DFT results

We ran LAK on r2SCAN geometries on a Ga atom (bonded to 4 O; 3.85 Å from the defect) at an O vacancy (charge +2; the missing O was bonded to 2 Ga and 1 Zn; nearest metals Zn at 2.3 Å, Ga at 2.5 Å, Ga at 2.7 Å, In at 3.3 Å and Ga at 3.8 Å) in InGaZnO4 (amorphous, low density, 5.24 g/cm³) (remark: such values missed their lab check; a learned potential made the glass; includes a lasting rearrangement of the glass; the sign means little, as η is near 1) and found that its ⁷¹Ga QCC (C_Q) is -12.6 MHz.
When a Ga atom (bonded to 4 O at 1.81 to 1.88 Å) (the higher in coupling of 2 such) in non-crystalline In–Ga–Zn oxide with [In]:[Ga]:[Zn] = 3:1:2 (no defects, quench #7) is calculated with LAK on r2SCAN geometries (remark: such values missed their lab check; a learned potential made the glass), the ⁷¹Ga QCC (C_Q) is 13.3 MHz.
We ran HSE06 on r2SCAN geometries on a Ga atom (neighbours O at 1.80, 1.83 and 1.85 Å; H at 1.69 Å; nearest metal Ga at 3.11 Å; 1.69 Å from the defect) at an O vacancy holding one H (charge +1; as H on metal; the missing O was bonded to 2 In and 2 Ga; nearest metals Ga at 2.0 Å, In at 2.1 Å, Ga at 2.3 Å, In at 2.7 Å and Ga at 3.3 Å) in a-InGaO (In:Ga = 3:1) (remark: such values missed their lab check; a learned potential made the glass; the sign means little, as η is near 1) and found that its ⁷¹Ga QCC (C_Q) is -19.3 MHz and its asymmetry parameter of the nuclear quadrupole interaction is 0.92.
When a Ga atom (bonded to 5 O; 3.76 Å from the defect) at interstitial H (charge +1; as a hydroxyl; nearest metals Ga at 2.4 Å, In at 2.6 Å, In at 2.6 Å, In at 2.9 Å and In at 3.2 Å) in amorphous In-Ga oxide (In:Ga = 1:1) is calculated with DFT-r2SCAN (remark: such values missed their lab check; a learned potential made the glass), the ⁷¹Ga QCC (C_Q) is 13.2 MHz and the asymmetry parameter of the nuclear quadrupole interaction is 0.44.
When a Ga atom (bonded to 4 O; 3.08 Å from the defect) at interstitial H (charge -1; as H on metal; nearest metals Zn at 1.7 Å, Ga at 1.7 Å, Ga at 3.1 Å, Ga at 3.4 Å and Zn at 3.5 Å) in amorphous In-Ga-Zn oxide (In:Ga:Zn = 2:2:1) is calculated with LAK on r2SCAN geometries (remark: such values missed their lab check; a learned potential made the glass; usually not the lowest form at this charge), the ⁷¹Ga QCC (C_Q) is 13.0 MHz.
When a Ga atom (bonded to 5 O; 3.97 Å from the defect) at interstitial H (charge -1; as H on metal; nearest metals In at 1.7 Å, Zn at 1.9 Å, Ga at 2.3 Å, Ga at 2.9 Å and In at 3.3 Å) in amorphous In-Ga-Zn oxide (In:Ga:Zn = 1:3:2) is calculated with DFT-r2SCAN (remark: such values missed their lab check; a learned potential made the glass; usually not the lowest form at this charge), the ⁷¹Ga QCC (C_Q) is -7.8 MHz and the asymmetry parameter of the nuclear quadrupole interaction is 0.73.
We ran HSE06 on r2SCAN geometries on a Ga atom (bonded to 4 O; to 5 O without the defect; 2.30 Å from the defect) at interstitial H (charge +1; as a hydroxyl; nearest metals Ga at 2.3 Å, Ga at 2.4 Å, Ga at 2.5 Å, Ga at 2.5 Å and Ga at 3.1 Å) in a-GaZnO (Ga:Zn = 5:1) (remark: such values missed their lab check; a learned potential made the glass) and found that its ⁷¹Ga QCC (C_Q) is -21.2 MHz.
When a Ga atom (bonded to 4 O; 3.37 Å from the defect) at an O vacancy (charge +2; the missing O was bonded to 1 Ga and 2 Zn; nearest metals Zn at 2.4 Å, Zn at 2.5 Å, Ga at 2.7 Å, In at 2.9 Å and Ga at 3.4 Å) in non-crystalline In–Ga–Zn oxide with [In]:[Ga]:[Zn] = 5:1:3 is calculated with DFT-r2SCAN (remark: such values missed their lab check; a learned potential made the glass; the sign means little, as η is near 1), the ⁷¹Ga QCC (C_Q) is 14.4 MHz and the asymmetry parameter of the nuclear quadrupole interaction is 1.